Calculated properties

Calculations on a Hf atom (in C4H11HfO2; bonded to H and 2 O, and to 2 O of the surface) of the adsorbed product of the step O-Hf(OEt)3* → O-HfH(OEt)2* + MeCH=O (earlier: Hf(OEt)4 monomer binds at O-H and loses OEt as EtOH) on α-cristobalite SiO2(101) with 4.9 single silanols per nm² (coverage 0.61 per nm²) with r2SCAN+rVV10 (remark: the product may have lower forms) yield a d_Hf-H of 1.87 Å, a shortest Hf–O bond length of 1.89 Å, a largest bonded Hf–O distance of 1.97 Å, a shortest Hf(adsorbate)–O(surface) bond length of 1.96 Å, a longest adsorbate–surface Hf–O bond of 2.39 Å and a vertical distance above the highest heavy atom of the adsorbate-free surface of 1.3 Å.